First-principles data

crystal  symmetry  case  method  remark  result  experiment
ordered In0.25Al0.75As  P3m1  silicon incorporated on the indium sublattice, sublattice concentration 1/4  DFT (PBEsol)  -  computed widest DOS gap near the Fermi level E_F 0.818 eV; computed occupied-unoccupied gap 0.000 eV  -
Y2Sc3In3N8  Cmm2  -  HSE06 hybrid DFT  -  computed widest DOS gap near the Fermi level E_F 2.452 eV; computed occupied-unoccupied gap 2.452 eV  -
In5GaAs2Sb4  P1  -  PBE0  doubtful  computed widest DOS gap near the Fermi level E_F 0.668 eV; computed occupied-unoccupied gap 0.668 eV  -
MnSeO4  Pnma  -  r2SCANh  not the ground state  computed widest DOS gap near the Fermi level E_F 2.624 eV; computed occupied-unoccupied gap 2.624 eV; highest spin magnetic moment among all atomic sites 4.607 μ_B  ordered moment 4.95 μB (β, ZnSO4 type, for Mn, 5 K, neutron diffraction)